DFT results

the reaction Mo(CH2CHCHCH2)3(g) + 6 N2H4(g) → Mo(s) + 12 HCN(g) + 15 H2(g) | CCSD(T) with measured sublimation enthalpies | reaction enthalpy at 298 K 6.57 eV